First-principles data

V2Mo2C3 (No. 12), (001) facet, 10.2 Å slab by PBEsol → density of electronic states g(E) within roughly 0.2 eV on either side of the Fermi level 0.612 states/eV per atom
Rh2AsBi (No. 14), (100) facet, 7.6 Å slab by WC → density of electronic states g(E) within roughly 0.2 eV on either side of the Fermi level 0.700 states/eV per atom
IrPd2Te6 (No. 162), (10-10) facet, 18.5 Å slab by HSE06 → density of electronic states g(E) within roughly 0.2 eV on either side of the Fermi level 0.319 states/eV per atom
CaAuCuGe2 (I-4m2) by mBEEF → density of electronic states g(E) within roughly 0.2 eV on either side of the Fermi level 0.301 states/eV per atom
Ru2Al3 (No. 139), (101) facet, 12.0 Å slab by mTASK → density of electronic states g(E) within roughly 0.2 eV on either side of the Fermi level 0.280 states/eV per atom
NiAuSn6 (No. 148) by PBEsol → density of electronic states g(E) within roughly 0.2 eV on either side of the Fermi level 0.403 states/eV per atom, VRH shear modulus G 18.91 GPa, VRH Young's modulus 52.09 GPa, elastic stiffness constant C11 107.2 GPa, elastic stiffness constant C12 65.62 GPa, elastic stiffness constant C13 57.80 GPa
SrCa2Au (No. 62), (010) facet, 14.9 Å slab by r2SCAN → density of electronic states g(E) within roughly 0.2 eV on either side of the Fermi level 0.872 states/eV per atom
Sc3Au2Ga4 (No. 12), (001) facet, 7.3 Å slab by SG4 → density of electronic states g(E) within roughly 0.2 eV on either side of the Fermi level 0.548 states/eV per atom
AuCu (No. 141), (110) facet, 12.0 Å slab by PBEsol → density of electronic states g(E) within roughly 0.2 eV on either side of the Fermi level 0.288 states/eV per atom
Fe4Co3 (R-3m), (0001) surface, 11.3 Å film by v2-sregTM → density of electronic states g(E) within roughly 0.2 eV on either side of the Fermi level 0.576 states/eV per atom, spin polarisation in the vicinity of the Fermi level -52.57 %, largest atomic spin magnetic moment 3.080 Bohr magnetons
Rh2Au3Zn4 (P-3m1) by r2SCAN → density of electronic states g(E) within roughly 0.2 eV on either side of the Fermi level 0.246 states/eV per atom
YHfP2 (No. 166) by mBEEF → density of electronic states g(E) within roughly 0.2 eV on either side of the Fermi level 0.344 states/eV per atom, mean Fermi speed 6.942 10⁵ m/s